Within mBEEF, ordered PbSnMg0.5Cd0.5Se3 (C2) is found to have a directionally averaged hole effective mass (harmonic mean) of 0.247 m0.
Within optPBE-vdW, FrPbBi (Imm2) is found to have an average volume per atom of 45.8 Å³ per atom.
A neutral tin-site vacancy (site 1 of 3) in HgSn5Se6 (C2/m) (supercell size: 36 atoms, reference: pure elements) was studied in DFT (PBEsol), where its E_f equals 0.65 eV.
N substituting for O (next to 1 P) in Y2VPO8 (I-4m2) (1 in 24) was studied in r²SCAN+D3(BJ)-ATM, where its total magnetization of the cell equals 1 μ_B and its highest spin magnetic moment among all atomic sites equals 0.564 μ_B.
Within PET-OMAD-S (machine-learned potential), HfSr2Te4 (Pbam) is found to have an E_f of -1.27 eV atom⁻¹.
Beryllium at the antimony position (6-fold site) in Sb4Te3 (R-3m) (1 of 16 replaced) was studied in r2SCAN meta-GGA, where its a-axis length equals 4.271 angstrom, its ⟨dNN⟩ (dopant site, 6-fold coordination) equals 3.203 angstrom and its ΔV/V (per-atom volumes) equals -1.724 %.
MgLa2Co2 (P4/mbm) was studied in OFR2 (remark: doubtful: it includes the strain energy of another functional's geometry), where its E_f equals -0.01 eV atom⁻¹.
ordered CuSnP1.5Sb0.5 (C2) was studied in DFT (PBEsol), where its average volume per atom equals 22.5 Å³ per atom.
The (11-20) face of Cu3Ir (R-3m) (3.9 Å thick layer) was studied in DFT (PBEsol), where its surface energy equals 2.34 J m-2.
Tin at the indium position (site 1 of 3) in In8RhLa2 (Cmmm) (1 of 24 replaced) was studied in DFT (PBEsol), where its average DOS within approximately ±0.4 eV of the Fermi level equals 0.404 states/eV per atom.
Within r2SCAN meta-GGA, a neutral carbon-on-nitrogen antisite defect in Ta2CN (Cmc21) (32-site supercell) is found to have an average DOS within approximately ±0.4 eV of the Fermi level of 0.530 states/eV per atom.
A neutral B vacancy in BSiPN4 (R3) (56-atom cell) was studied in r2SCAN meta-GGA, where its total magnetization of the cell equals 3 μ_B and its highest spin magnetic moment among all atomic sites equals 0.471 μ_B.
Within r²SCAN+rVV10, Se substituting for Ge in ilmenite-type ZnGeO3 (R-3) (1 in 8) is found to have an energy of substitution of 5.14 eV.
NiBa3S4 (R-3c) was studied in r2SCAN meta-GGA, where its highest spin magnetic moment among all atomic sites equals 1.142 μ_B.
Within SevenNet-l3i5 (machine-learned potential), TaWCo4 (P-3m1) is found to have an E_f of -0.16 eV atom⁻¹.
A thin film exposing the (001) face of VHf4C5 (approximately 11 Å thick, {100} in cubic notation, with silicon replacing the outermost carbon) was studied in DFT (PBEsol) (remark: doubtful), where its average DOS within approximately ±0.2 eV of the Fermi level equals 0.473 states/eV per atom.